DFT results

| Crystal | Space group | Functional | Remark | ω_max(Γ) [cm^-1] |
|---|---|---|---|---|
| ordered In0.2Ga0.8Sb | I-4 | MACE-MPA-0 (machine-learned potential) | without LO-TO splitting | 198 |